First-principles data

* trigonal As₂Br₉Rb₃ [P-3m1], S_Br: r²SCAN+rVV10 full width at half maximum of the defect emission at 300 K 0.55 eV, defect electron-phonon coupling strength (Huang-Rhys S) 49.0
* cubic SnSrTe₂ [Fd-3m], Na_Sr: the study of a defect (r²SCAN, along one configuration coordinate) full width at half maximum of the defect emission at 300 K 0.31 eV, defect electron-phonon coupling strength (Huang-Rhys S) 26.6
* SrPbSe2 [Fd-3m], Na on Sr's site: the study of a defect (r²SCAN, along one configuration coordinate) full width at half maximum of the defect emission at 300 K 0.37 eV, defect electron-phonon coupling strength (Huang-Rhys S) 30.5
* rhombohedral Al₂MgS₂Te₂ [R-3m], Li_Mg: the study of a defect (r²SCAN+rVV10, along one configuration coordinate) full width at half maximum of the defect emission at 300 K 0.37 eV, defect electron-phonon coupling strength (Huang-Rhys S) 11.8
* KZnScSeS2 [Cmc21], P on S's site: the study of a defect (r²SCAN, along one configuration coordinate) full width at half maximum of the defect emission at 300 K 0.42 eV, defect electron-phonon coupling strength (Huang-Rhys S) 20.2
* CsLaCdTe3 [Cmcm], Ca on La's site: r2SCAN full width at half maximum of the defect emission at 300 K 0.49 eV, defect electron-phonon coupling strength (Huang-Rhys S) 71.4